First-principles data

Compound; System; Functional; Remark; Thermochemical threshold energy at 0 K [eV]
Cl-loss channel forming IrH⁻ in DEA to gaseous IrHCl; -; B2GP-PLYP-D3(BJ)//ωB97X-D3(BJ); "not checked against measurements; spin-contaminated"; 2.16
dissociative electron ionisation of an isolated HNO molecule giving neutral NH, O⁺ and 2 outgoing electrons; -; r²SCAN-D4//ωB97X-D3(BJ); not checked against measurements; 18.61
O⁻ formation from gaseous MnO(OH)₂ by electron-induced ion-pair dissociation, leaving Mn(OH)₂⁺; -; B2GP-PLYP-D3(BJ)//ωB97X-D3(BJ); "not checked against measurements; spin-contaminated"; 10.24
Br-loss channel forming RuBr₂⁻ in DEA to gaseous RuBr₃; -; B2GP-PLYP-D3(BJ)//ωB97X-D3(BJ); not checked against measurements; -0.70
gas-phase dissociative electron attachment e⁻ + Mg(OH)(OtBu) → Mg(OtBu)⁻ + OH; -; ωB97M-V//ωB97X-D3(BJ); not checked against measurements; 3.36
the gas-phase dissociative electron attachment e⁻ + PHBr2 → PBr2⁻ + H; -; r²SCAN-D4//ωB97X-D3(BJ); not checked against measurements; 1.26
dissociative electron capture by gaseous SiH₂FBr to give SiH₂F + Br⁻; -; ωB97M-V//ωB97X-D3(BJ); not checked against measurements; 0.89
the gas-phase dissociative electron attachment e⁻ + TaMeCl2 → TaCl2 + CH3⁻; -; PBE0-D3(BJ)//ωB97X-D3(BJ); "not checked against measurements; a ground state's spin is unsure"; 3.08
gas-phase dissociative electron attachment e⁻ + SnMe3Et → SnMe3 + C2H5⁻; -; ωB97M-V//ωB97X-D3(BJ); not checked against measurements; 3.04
gas-phase ion-pair formation e⁻ + GeH2(PMe3) → GeH(PMe3)⁺ + H⁻ + e⁻; -; r²SCAN-D4//ωB97X-D3(BJ); not checked against measurements; 8.48
gas-phase dissociative ionization e⁻ + SiH(OEt)3 → SiH(OEt)2 + OEt⁺ (rearranged) + 2 e⁻; -; r²SCAN-D4//ωB97X-D3(BJ); not checked against measurements; 11.28
the gas-phase dissociative ionization e⁻ + AlH3(AsH3) → AlH3 + AsH3⁺ + 2 e⁻; -; CCSD(T)//ωB97X-D3(BJ); not checked against measurements; 10.12
the gas-phase ion-pair formation e⁻ + HfCp2H2 → HfCpH2⁺ + Cp⁻ + e⁻; -; PBE0-D3(BJ)//ωB97X-D3(BJ); not checked against measurements; 9.37
gas-phase dissociative ionization e⁻ + SeMe(CF3) → Se(CF3) + CH3⁺ + 2 e⁻; -; B2GP-PLYP-D3(BJ)//ωB97X-D3(BJ); not checked against measurements; 12.52
gas-phase dissociative ionization e⁻ + pyrrole → C4H4N⁺ (SMILES C1=C[N]C=C1) + H + 2 e⁻; -; PBE0-D3(BJ)//ωB97X-D3(BJ); a ground state's spin is unsure; 13.21
gas-phase dissociative ionization e⁻ + GaMeCl2 → GaMeCl⁺ + Cl + 2 e⁻; -; ωB97M-V//ωB97X-D3(BJ); not checked against measurements; 11.33
gas-phase dissociative electron attachment e⁻ + nBuSH → nBu + SH⁻; parent molecule: 1-butanethiol; PBE0-D3(BJ)//ωB97X-D3(BJ); not checked against measurements; 0.89
gas-phase dissociative electron attachment e⁻ + Ir(MeCp)(CO)2 → Ir(CO)2 + MeCp⁻; -; ωB97M-V//ωB97X-D3(BJ); not checked against measurements; 2.39
the gas-phase ion-pair formation e⁻ + GeCl2(OH) → GeCl2⁺ + OH⁻ + e⁻; -; B2GP-PLYP-D3(BJ)//ωB97X-D3(BJ); not checked against measurements; 10.55
the gas-phase dissociative ionization e⁻ + RuHF2 → RuHF + F⁺ + 2 e⁻; -; PBE0-D3(BJ)//ωB97X-D3(BJ); "not checked against measurements; a ground state's spin is unsure"; 22.19
the gas-phase ion-pair formation e⁻ + GaCl2(OMe) → GaCl(OMe)⁺ + Cl⁻ + e⁻; -; PBE0-D3(BJ)//ωB97X-D3(BJ); not checked against measurements; 8.43
gas-phase dissociative ionization e⁻ + Si(allyl)Cl3 → SiCl3 + allyl⁺ + 2 e⁻; -; CCSD(T)//ωB97X-D3(BJ); not checked against measurements; 11.45
the gas-phase dissociative ionization e⁻ + InH(NH2)2 → InH(NH2) + NH2⁺ + 2 e⁻; -; PBE0-D3(BJ)//ωB97X-D3(BJ); not checked against measurements; 14.13
gas-phase ion-pair formation e⁻ + GaMe2(OSiH3) → GaMe2⁺ + SiH3O⁻ + e⁻; -; CCSD(T)//ωB97X-D3(BJ); not checked against measurements; 7.76
dissociative electron capture by gaseous TeO₂(OH) to give TeO(OH) + O⁻; -; B2GP-PLYP-D3(BJ)//ωB97X-D3(BJ); not checked against measurements; 1.02
the gas-phase ion-pair formation e⁻ + Ta(NtBu)(NEtMe)2 → Ta(NEtMe)2⁺ (rearranged) + NtBu⁻ + e⁻; -; r²SCAN-D4//ωB97X-D3(BJ); "not checked against measurements; a ground state's spin is unsure"; 10.90
polar dissociation of an isolated TiH₃Cl molecule by electron impact to isomerized TiH₂Cl⁺ and H⁻; -; ωB97M-V//ωB97X-D3(BJ); "not checked against measurements; unsure, as CCSD(T) disagrees"; 8.85
the gas-phase ion-pair formation e⁻ + AlCl(SH) → AlCl⁺ + SH⁻ + e⁻; -; ωB97M-V//ωB97X-D3(BJ); not checked against measurements; 8.86
gas-phase dissociative electron attachment e⁻ + EtCHO → CH2CHO + CH3⁻; parent molecule: propanal; ωB97M-V//ωB97X-D3(BJ); not checked against measurements; 3.49
gas-phase dissociative ionization e⁻ + InMe2(OAc) → InMe2⁺ + OAc + 2 e⁻; -; r²SCAN-D4//ωB97X-D3(BJ); not checked against measurements; 10.12
BCl(NH₃)⁺ formation from gas-phase BCl₂(NH₃) (e⁻ + BCl₂(NH₃) → BCl(NH₃)⁺ + Cl + 2e⁻); -; ωB97M-V//ωB97X-D3(BJ); not checked against measurements; 10.87
gas-phase dissociative ionization e⁻ + 4-CF3C6H4NH2 → C7H6F2N⁺ (SMILES Nc1ccc([C](F)F)cc1) + F + 2 e⁻; parent molecule: 4-(trifluoromethyl)aniline; B2GP-PLYP-D3(BJ)//ωB97X-D3(BJ); this method's mean absolute error is over its lab check's limit; 10.97